{"formula": "bare W(110) surface", "case": "surface W atom (bonded to 10 W, and to Cl of the adsorbate; 0.1 Å above the adsorbate-free surface's top heavy atom; one of 2 alike) beside intact adsorbed Si(nPr)Cl3, coverage 0.88 per nm²", "xc": "PBEsol ΔSCF on r2SCAN+rVV10 geometries", "remark": "its lab check passed, but had no case like this; at best metastable, as a reacted form is lower", "W 4f7/2 BE (vs. EF, one-point calibration to experiment) [eV]": 31.25, "W 4f7/2 BE shift from the substrate signal [eV]": -0.14}